Formula & Space group & System & Theory & Remark & Mg 2p core-level shift with respect to Mg_Si in the -2 charge state [eV] & Initial-state contribution to the Mg 2p core-level shift relative to substitutional Mg on the Si site in charge state -2 [eV] & Final-state contribution to the Mg 2p core-level shift relative to Mg on the Si site in charge state -2 [eV] \\
\hline
4H-silicon carbide & P6₃mc, no. 186 & P-Mg pair (P_Si–Mg_Si), 4H polytype, charge -1, on the Si site with 4 C at 1.88 to 1.89 Å, atom: Mg with 4 C at 2.07 to 2.11 Å, part of the defect & r²SCAN ΔSCF & such values missed their lab check, which had only other elements; the frozen core may make Mg's shifts 10 to 20% too large & 0.49 & 0.48 & 0.01 \\